Calculated properties

formula & space group & method & remark & result \\
\hline
ilmenite-type MnO$_3$Sn & - & a test of r2SCAN's magnetic order (no splitting calculated) & not an altermagnet & HSE06 mean altermagnetic band splitting 0.000 eV \\
Al(IO3)3 & P63 & DFT (r2SCAN) & - & ρ$_{calc}$ 4.95 g/cm^3; E$_{compound}$ − E$_{competing}$ phases -48 meV/atom; atomization energy per atom 3.40 eV atom⁻¹ \\